| Formula | Symmetry | Theory | Result |
|---|---|---|---|
| BaAg2SiTe2Se2 | C2 | r2SCAN+rVV10 shifted to the HSE06 gap | static refractive index n(0) 2.74; electronic dielectric constant 7.52; index of refraction at 589 nm 3.06; birefringence in the long-wavelength limit 0.223; birefringence at 589 nm 0.324; E_onset (direct absorption, α = 1/μm) 2.00 eV |
| Pb4Zr2Sb2O13 | Imm2, #44 | r2SCAN shifted to the HSE06 gap | static refractive index n(0) 2.20; electronic dielectric constant 4.85; index of refraction at 589 nm 2.28; birefringence in the long-wavelength limit 0.002; birefringence at 589 nm 0.003; E_onset (direct absorption, α = 1/μm) 3.58 eV |
| Cs2TlTiBr6 | P-1, #2 | r2SCAN+U+rVV10 shifted to the HSE06 gap | static refractive index n(0) 1.90; electronic dielectric constant 3.62; index of refraction at 589 nm 1.97; birefringence in the long-wavelength limit 0.025; birefringence at 589 nm 0.028; E_onset (direct absorption, α = 1/μm) 2.84 eV |
| FeAsO4 | P3_121, #152 | r2SCAN+U shifted to the HSE06 gap | static refractive index n(0) 1.76; electronic dielectric constant 3.11; index of refraction at 589 nm 1.80; birefringence in the long-wavelength limit 0.034; birefringence at 589 nm 0.039; Abbe number 26 |
| LaYO2Te | I4mm, #107 | r2SCAN shifted to the HSE06 gap | static refractive index n(0) 2.49; electronic dielectric constant 6.22; index of refraction at 589 nm 2.68; birefringence in the long-wavelength limit 0.188; birefringence at 589 nm 0.284; E_onset (direct absorption, α = 1/μm) 3.04 eV |
| AsTeSe2 | P1, #1 | r2SCAN+rVV10 shifted to the HSE06 gap | static refractive index n(0) 2.92; electronic dielectric constant 8.52; index of refraction at 589 nm 3.59; birefringence in the long-wavelength limit 0.404; birefringence at 589 nm 0.780; E_onset (direct absorption, α = 1/μm) 1.67 eV |
| RbIn(PO4)(OH) | P4_32_12, #96 | r2SCAN shifted to the HSE06 gap | static refractive index n(0) 1.61; electronic dielectric constant 2.61; index of refraction at 589 nm 1.63; birefringence in the long-wavelength limit 0.004; birefringence at 589 nm 0.004; Abbe number 65 |
| Tl2InCl3 | Cmcm | r2SCAN+rVV10 shifted to the HSE06 gap | static refractive index n(0) 2.22; electronic dielectric constant 4.91; index of refraction at 589 nm 2.36; birefringence in the long-wavelength limit 0.020; birefringence at 589 nm 0.032; Abbe number 9.4 |
| SrCeP2 | R-3m | r2SCAN+rVV10 shifted to the HSE06 gap | static refractive index n(0) 3.40; electronic dielectric constant 11.6; index of refraction at 589 nm 3.92; birefringence in the long-wavelength limit 0.390; birefringence at 589 nm 0.941; E_onset (direct absorption, α = 1/μm) 1.56 eV |
| Ca2VWO6 | P2_1/c, #14 | r2SCAN+U shifted to the HSE06 gap | static refractive index n(0) 2.74; electronic dielectric constant 7.51; index of refraction at 589 nm 2.55; birefringence in the long-wavelength limit 0.072; birefringence at 589 nm 1.566; E_onset (direct absorption, α = 1/μm) 1.55 eV |
| PbMg(SO4)2 | C2/m, #12 | r2SCAN shifted to the HSE06 gap with spin–orbit coupling | static refractive index n(0) 1.72; electronic dielectric constant 2.94; index of refraction at 589 nm 1.74; birefringence in the long-wavelength limit 0.035; birefringence at 589 nm 0.036; Abbe number 46 |
| BaInVF6 | P3m1, #156 | r2SCAN+U shifted to the HSE06 gap | static refractive index n(0) 1.72; electronic dielectric constant 2.96; index of refraction at 589 nm 1.75; birefringence in the long-wavelength limit 0.036; birefringence at 589 nm 0.039; Abbe number 35 |
| cubic CsPbBr3 | Pm-3m | r2SCAN shifted to the HSE06 gap with spin–orbit coupling | static refractive index n(0) 2.21; electronic dielectric constant 4.90; index of refraction at 589 nm 2.40; E_onset (direct absorption, α = 1/μm) 0.97 eV; computed onset energy in excess of the band gap Eg 0.12 eV; E_onset (direct absorption, α = 10/μm) 2.43 eV |
| SrIn2P2 | P6_3/mmc, #194 | r2SCAN+rVV10 shifted to the HSE06 gap | static refractive index n(0) 3.14; electronic dielectric constant 9.89; index of refraction at 589 nm 3.66; birefringence in the long-wavelength limit 0.155; birefringence at 589 nm 0.137; E_onset (direct absorption, α = 1/μm) 1.31 eV |
| Ca2MnCl6 | Pnnm, #58 | r2SCAN+U+rVV10 shifted to the HSE06 gap | static refractive index n(0) 1.71; electronic dielectric constant 2.92; index of refraction at 589 nm 1.73; birefringence in the long-wavelength limit 0.024; birefringence at 589 nm 0.026; Abbe number 44 |
| NaBa3SbO6 | R-3c, #167 | r2SCAN shifted to the HSE06 gap | static refractive index n(0) 1.88; electronic dielectric constant 3.52; index of refraction at 589 nm 1.91; birefringence in the long-wavelength limit 0.010; birefringence at 589 nm 0.011; Abbe number 39 |